Q: What does HISS give for interstitial oxygen close to the interface of SiO2 with the (1-100) face of 4H-SiC (0.0 Å into the 4H-SiC from interface 2, bonded to 2 Si at charge +1, bonded to 2 Si at charge -2) (remark: one site in one model; shallow levels aren't counted; the defect moves or rebonds away from this site)?
A: The favoured charge state with the Fermi energy at the 4H-SiC VBM is 0.00 e and the stable charge state at the CBM of 4H-SiC is -2 e.

Q: What does r2SCAN+rVV10 on rescaled r2SCAN geometries give for C trapped at a vacancy in Au [No. 225] (C coordination: 5 Au, incl. E_f(vacancy), C source: CH4, H2 released) (remark: not checked against measurements)?
A: The solution energy E_sol excluding zero-point energy is 5.94 eV and the ZPE-corrected solution energy (ZPE from r2SCAN) is 5.36 eV.

Task: estimate the HSE06 on r2SCAN+rVV10 geometries result for antipolar o-HfO2 (Pbca) with 12.5% Y cation substitution compensated by 3.12% vacancies on the O sublattice (epitaxially strained to the (001) plane of the polar phase at +2% biaxial strain, in its own lowest-energy orientation, single Hf28Y4O62 SQS) (remark: not checked against measurements).
Answer: highest occupied electronic level measured from that of the polar Pca2_1 film, with energies lined up at the anions -0.05 eV and conduction-band-minimum shift from the polar Pca21 film's value, anion-aligned 0.13 eV

Task: estimate the optB88-vdW//rev-vdW-DF2 result for the reaction Co(Me-amd)2* → Co(CH3NC(CH2)NCH3)(Me-amd)* + H* on Si-terminated CoSi2(111) precovered with 5.4 CH3 per nm² (1.49 nm² cell, Me-amd: N,N'-dimethylacetamidinate) (remark: the same calculation in rev-vdW-DF2 missed its lab check on clean surfaces' barriers; the surface itself rearranges; an adsorbed state may be short-lived).
Answer: transition-state energy relative to the adsorbed reactant 1.33 eV

Q: What does r2SCAN give for Zr on Hf's site next to interstitial Cu in monoclinic HfO2 [P21/c] (charge +1) (remark: such values missed their lab check, which had only other elements)?
A: The ΔEB(Hf 4f) w.r.t. perfect bulk (initial-state approx., 1 atom, 3.1 Å from defect center) is 0.30 eV, the ΔEB(Hf 4f) w.r.t. perfect bulk (initial-state approx., 1 atom, 3.2 Å from defect center) is 0.31 eV, the ΔEB(Hf 4f) w.r.t. perfect bulk (initial-state approx., 1 atom, 3.3 Å from defect center) is 0.13 eV and the ΔEB(Hf 4f) w.r.t. perfect bulk (initial-state approx., 1 atom, 4.1 Å from defect center) is 0.28 eV.

Q: What does PBEsol give for a Pt adatom on Ru(10-10) (remark: the same calculation in r2SCAN+rVV10 missed its lab check on metal adatoms)?
A: The atomic adsorption energy with respect to the isolated atom (negative means binding) is -6.534 eV.

Q: What does r2SCAN give for the (110) surface of HfC [No. 225] (16.4 Å thick slab, stepped cleavage, 4.64 × 6.56 Å surface cell, Hf atom 0.04 Å below the topmost atom)?
A: The q_Bader is 1.89 e and the nearest Hf–C separation is 2.129 Å.

Q: What does r2SCAN+rVV10 give for the etch step *AsH2 + *AsH → *As + AsH3(g) (AsH3 forming from AsH2 and a neighbouring AsH; once the site has reacted with 3 HBr) on bare In0.5Ga0.5As(110) (1.46 nm² cell) (remark: its k-points omit Γ, so the gap may be too wide; the alloy is an ordered stand-in; the product's form varies between like surfaces)?
A: The highest occupied orbital energy ε_HOMO of the slab relative to E_vac (post-step, any volatile product removed) is -6.22 eV and the lowest unoccupied energy level of the slab relative to vacuum after the reaction step and removal of any gaseous product is -4.60 eV.

Task: estimate the r2SCAN result for a Ga atom (with a share of the trapped electrons; neighbours O at 1.97, 2.01 and 2.04 Å; nearest metal Zn at 2.90 Å; 1.65 Å from the defect) at an O vacancy with one H 3.1 Å away (charge -1; as H on metal; the missing O was bonded to 3 Ga; the metals nearest to the vacant site are Ga at 1.6 Å, Ga at 2.3 Å, Ga at 2.6 Å, Ga at 3.0 Å and Zn at 3.2 Å) in amorphous In-Ga-Zn oxide (In:Ga:Zn = 1:4:1) (remark: such values missed their lab check; a learned potential made the glass; it may ionize in a larger cell; metals trap two of the electrons, and in HSE06 such forms are almost never as stable as charge +1; includes a lasting rearrangement of the glass).
Answer: NQCC C_Q for Ga-71 -21.6 MHz and quadrupolar asymmetry 0.09

Task: estimate the PW6B95-D3(BJ)//ωB97X-D3(BJ) result for the reactant complex of the gas-phase abstraction MoO2(acac)2 + CH3 → MoO2(CH3C(O)CHC(CH2)O)(acac) + CH4 (doublet; acac: acetylacetonate) (remark: not checked against measurements).
Answer: enthalpy at 298 K with respect to the infinitely separated reactants -8.1 kJ/mol

Task: estimate the HSE06 result for near-interface V_Ga, fully strained (pseudomorphic) Al0.5Ga0.5N on GaN(0001) (GaN (000-1) N-face against Al0.5Ga0.5N, interface 2, 6.0 Å into Al0.5Ga0.5N, site bonded to 4 N) (remark: one site in one model; the defect moves or rebonds away from this site; this method missed its lab check).
Answer: a_iso (14N, atom with the most spin, q = +4) 28.1 MHz

Q: What does HSE06 give for Al on Sc's site next to a vacancy of O in cubic Sc2O3 [Ia-3] (in its lowest form at each charge) (remark: not checked against measurements)?
A: The charge-state +1 relaxation volume, Fermi level pinned to the valence band edge is -7.1 Å3 and the relaxation volume for q = +1, EF at the CBM is -5.8 Å3.